Calculated properties

crystal; system; functional; remark; result
thermal ALD of TiN on N/Ti-terminated TiN(100) from TiCpCl3, then (CH3)2NNH2; doses: 10 Pa for 2 s then 100 Pa for 10 s, with 5 s purges; a mean-field microkinetic model on r²SCAN+rVV10//rev-vdW-DF2 (worse than guessing on published processes); "this model missed its lab check; the model lacks some of a nitride's states, so a lack of growth may be false; the model has no sink for the precursor's carbon, so any that stays limits growth; no growth of TiN, with solid C favoured; that may be false, as this functional puts deposition too far uphill"; "net N atom uptake per ALD cycle at 400 °C 0.021 atoms/nm²; net Ti atom uptake per ALD cycle at 400 °C 0.021 atoms/nm²"
thermal ALD of TaN on N-terminated ε-TaN(10-11) from Ta(CH3)3Cl2, then NH3, then H2; doses: 10 Pa for 2 s then 100 Pa for 10 s then 100 Pa for 10 s, with 5 s purges; a mean-field microkinetic model on RPBE//rev-vdW-DF2 (worse than guessing on published processes); "this model missed its lab check; the model lacks some of a nitride's states, so a lack of growth may be false; growth from the precursor alone may be false; the model has no sink for the precursor's carbon, so any that stays limits growth; no growth of TaN; that may be false, as this functional puts deposition too far uphill"; "net N atom uptake per ALD cycle at 200 °C 0.098 atoms/nm²; net Ta atom uptake per ALD cycle at 200 °C 0.054 atoms/nm²; net N atom uptake per ALD cycle at 300 °C 0.13 atoms/nm²; net Ta atom uptake per ALD cycle at 300 °C 0.086 atoms/nm²"